A 2D form of RhBr3 (C2/m) (1 layer thick) was studied in r²SCAN, where its valence band maximum below the vacuum level equals 6.40 eV.

Al substituting for In in Ni3InN (Pm-3m) (1 in 8) was studied in rev-vdW-DF2 (remark: doubtful: it includes the strain energy of another functional's geometry), where its energy of substitution equals -0.74 eV.

ordered MgAs0.5P3.5 (P1) was studied in PET-OMat-S (machine-learned potential), where its G_H equals 30.92 GPa, its modulus of elasticity (Hill average) equals 77.71 GPa, its largest normal-mode wavenumber at the simulation cell's Brillouin-zone center equals 460.9 cm^-1, its energy of mixing ΔE_mix (reference states: MgP4 and MgAs4, both in space group P21/c) equals 11.71 meV atom⁻¹, its Poisson's ratio (Voigt–Reuss–Hill average) equals 0.257 and its aggregate compressional wave velocity V_P equals 5.832 km s⁻¹.

Within PBEsol+SOC, a (001)-oriented film of Ti2Co (approximately 10 Å thick, {100} in cubic notation, with niobium replacing the outermost titanium) is found to have a density of states within about 0.2 eV of the Fermi energy of 1.340 states/eV per atom, a largest atomic spin magnetic moment of 0.820 μB and a largest orbital moment magnitude on any atom of 0.039 μB.